Calculated properties

LuTaS4 (No. 10)
functional: HSE06+D3
average nearest-neighbor distance around Lu (CN = 6): 2.645 Å